Simulation summary

DFT-PBEsol run on orthorhombic InCdBi (No. 62) finished: computed band gap = 0.00 eV
HISS run on γ-WO₃, [010], [001] shear strain component = +1.5% finished: computed band gap = 3.54 eV; vs observed: WO3 (P21/c): band gap 2.6 eV (n-type)
DFT-HSE06 run on rhombohedral Al₆GaP₄As₃ (No. 160), (0001) in-plane biaxial strain of +1.6% finished: computed band gap = 1.91 eV
DFT-PBEsol run on HfTiNi2Cu2In2 (P-4m2), P-4m2 order with 33% unlike pairs finished: computed band gap = 0.00 eV